An Er_Ga center in zinc-blende GaP (F4̄3m) was studied in DD-RSH-CAM (remark: this charge state isn't settled), where its nearest-neighbor Er-P distance (charge state +1) equals 2.60 angstrom and its Er off-site displacement, q = +1 equals 0.57 angstrom.